According to r²SCAN, the (110) surface of PtSi2 (space group Pnnm) (12.3 Å film) has a mean distance to the nearest neighbour of 2.402 Å, a distance between the film's outermost nuclei of 10.66 Å and a shortest distance between two atoms of 2.331 Å.